[r2SCAN+rVV10] hexagonal potassium sodium antimonide (K2NaSb) [P63/mmc, #194]: electron density of states mass = 0.17 m_e, effective density of conduction states at 300 K = 1.7e+18 per cm³, distance to the next conduction band = 1.74 eV, hole mass = 1.9 m_e, hole density of states mass = 3.2 m_e, effective density of valence states at 300 K = 1.5e+20 per cm³
[r2SCAN meta-GGA] hexagonal Mg15In intermetallic [P-6m2, #187]: bulk modulus = 41 GPa